Si dangling bond (backed by two Si and one O) with added O near the interface of HfO2 on Si(001), 0.6 Å into the silicon from its lower (001) interface with HfO2 (interface 2) | DFT-r2SCAN (remark: one site in one model; the site was built around H, so may be tight; a lower structure may be missing; the passivant also bonds to other atoms; not checked against measurements) | energy of the passivation reaction with respect to free O2 molecules, for a Fermi level at the center of the Si bandgap (negative values exothermic): -4.52 eV | H2O-based passivation reaction energy with H2 by-product (negative if exothermic), Fermi energy at mid-gap of silicon: -2.04 eV